Computed values

Compound & Symmetry & Method & ΔE$_{f}$ [eV/atom] & measured \\
\hline
GdScN2 & R-3m & DFT-PBE & -1.66 & - \\
CsH3F4 & R3c & DFT-r2SCAN & -2.08 & - \\
MoPO4 & Cmcm & r²SCAN+U & -2.34 & - \\
H3PO2 & P21212 & DFT-PBE & -0.97 & formation enthalpy = -144.5 kcal/mol, or -1.044 eV/atom (relative to white phosphorus) \\